DFT results

- bixbyite indium sesquioxide in Ia$\bar{3}$, No. 206, point defect Mo$_{\mathrm{In}}$, charge +2, spin 1/2, on the In site with 6 O at a mean 2.19 Å, about C2 symmetry, nucleus: O with 1 Mo at 1.93 Å and 3 In at 2.29 to 2.36 Å, 1.93 Å from the atom with the most spin, mean of 2 alike: r2SCAN on HSE06 geometries quadrupole coupling eQVzz/h of ¹⁷O 2.50 MHz, net spin on the atom (in its Voronoi cell) 0.050 electrons
- Cl/Si$_{0.5}$Ge$_{0.5}$(100)-(2×1) with two Cl per dimer, one on each atom, Mg atom (in C5H5Mg; bonded to 5 C, and to 2 Cl of the surface) of reacted MgCp2 (turned into C10H10ClMg (with Cl from the slab, on Cl and Si)), areal coverage of 0.82 per square nanometer: HSE06 ΔSCF on r2SCAN+rVV10 geometries (remark: not checked against measurements; one random arrangement of the alloy; other products may be lower) core-level Mg 2p3/2 binding-energy shift (relative to Mg bonded to 10 C in gaseous MgCp2) -0.32 eV
- reaction NiCp2* + O* → Ni(Cp)* + cyclo[CH(O)CHCHCHCH]* on Ni(111): rev-vdW-DF2 (remark: this method puts whole depositions too far uphill) reaction energy (each species adsorbed separately) -0.73 eV
- interstitial H defect in the near-interface region of an amorphous Al$_{2}$O$_{3}$/monolayer MoS$_{2}$ stack, d = 1.0 Å from interface 1 into a-Al$_{2}$O$_{3}$, bonding: 1 O (q = +1), 1 S (q = -1): HSE06+D3(BJ) (remark: one site in one model) net spin moment (charge state +1) 0.00 μB, length of the H atom's shortest bond, to O (charge state +1) 0.966 Å, intrinsic atomic orbital (IAO) charge of the H atom (charge state +1) 0.40 e
- Sb atom inserted into amorphous TiN, largest interstitial voids as initial sites, relaxed, arithmetic mean over sites: PBEsol on r2SCAN geometries (remark: the same calculation in r2SCAN missed its lab check; a learned potential made the glass; other atoms move most in some hops; some hops don't start from their lowest state; the glass settled further at some sites; single hops understate the barrier to diffusion) barrier of the easiest single hop 1.91 eV
- amorphous 5:1:6 indium-gallium-zinc oxide, Zn atom (bonded to 4 O; 2.83 Å from the defect) at an O vacancy (charge 0; the missing O was bonded to 1 In and 2 Zn; nearest metals In at 1.3 Å, Zn at 1.7 Å, Zn at 2.7 Å, Zn at 2.8 Å and Zn at 3.2 Å): r²SCAN (remark: such values missed their lab check; a learned potential made the glass; includes a lasting rearrangement of the glass) quadrupole coupling C_Q of ⁶⁷Zn 24.0 MHz, field-gradient asymmetry η 0.61
- InGaZnO$_{4}$ (amorphous, quench rate = 270 K/ps), O atom (of a hydroxyl; neighbours Zn at 2.03 Å (which has 4 O), Zn at 2.07 Å (4 O), In at 2.33 Å (6 O); H at 0.965 Å; 0.97 Å from the defect) at interstitial H (charge +1; as a hydroxyl; nearest metals Zn at 2.6 Å, Zn at 2.6 Å, Zn at 2.7 Å, In at 2.9 Å and Ga at 3.1 Å), broadening width 1 eV, energies corrected to reproduce the experimental peak in ZnO: LAK with a full core hole on r2SCAN geometries (remark: not checked against measurements; a learned potential made the glass) peak cross-section of the O K-edge absorption (1st of 3 peaks) 1.14 Mb, peak cross-section of the O K-edge absorption (2nd of 3 peaks) 0.59 Mb, peak cross-section of the O K-edge absorption (3rd of 3 peaks) 0.51 Mb
- YAG (yttrium aluminum garnet), point defect Ba$_{\mathrm{Al}}$, substitutional on Wyckoff site 24d with 4 oxygen atoms around it at a mean 1.77 Å, each species in equilibrium with its pure element: r2SCAN with HSE06 band edges (remark: a lower state may be missing; not converged with the cell's size; not checked against measurements) formation energy with Fermi level in mid gap 6.50 eV, most stable charge with Fermi level in mid gap -1 e
- amorphous AlF$_{3}$, ligand transfer F* + Hacac → acac* + HF, which hands acac to a top Al atom (originally bonded to 5 F), 1.39 nm² surface cell: HSE06-D3(BJ)//r2SCAN+rVV10 (remark: r2SCAN+rVV10 missed its lab check on barriers; a higher saddle may lie on the way; a lower path may exist; one site of one small amorphous model; the barrier may be largely the molecule's release from another site; the product has a lower form) overall barrier (largest rise from any state to a later one, desorption included) 2.63 eV
- Al$_{2}$O$_{3}$/In$_{0.5}$Ga$_{0.5}$As(001) stack (cation-terminated substrate), added O atom (bonded to 1 H at 0.96 Å and 1 Ga at 1.83 Å with an angle of 110°; 0.3 Å into the amorphous Al2O3 from the interface) at a Ga dangling bond (backed by two As and one O) with added OH (charge 0; 0.2 Å into the amorphous Al2O3 from the interface) in a stack: PBEsol ΔSCF on HSE06 geometries (remark: atoms' shifts narrowly missed their lab check; one small model of the interface; the alloy is an ordered stand-in) core-level O 1s binding-energy shift (relative to the mean line inside the amorphous Al2O3 without the defect) -0.66 eV, initial-state part of the O 1s shift (relative to the mean line inside the amorphous Al2O3 without the defect) 0.14 eV, final-state (screening) part of the O 1s shift (relative to the mean line inside the amorphous Al2O3 without the defect) -0.80 eV
- wurtzite GaN with 8.33% Ca and 8.33% Hf on the cation sublattice, (0001) thin film, +2% epitaxial strain, one Ga$_{40}$Ca$_{4}$Hf$_{4}$N$_{48}$ SQS supercell, lowest unconstrained path found for ferroelectric switching of 48 f.u.: r2SCAN+rVV10 (remark: not checked against measurements) switching barrier 83.2 meV per formula unit
- a-SnO$_{2}$, one Ne atom, at one cell's bottleneck, in a ring of 6 Sn and 6 O atoms, centred 1.53 Å from the nearest atom of the undisturbed glass, closest contact Ne to O 2.14 Å: r2SCAN+rVV10 (remark: not checked against measurements; a learned potential made the glass; bonds of the glass change) barrier to permeation (highest point of the easiest path through the glass, relative to the free gas) 2.47 eV, barrier to diffusion (highest point of the easiest path through the glass, relative to the lowest site) 2.61 eV, zero-point correction to the barrier to permeation 0.04 eV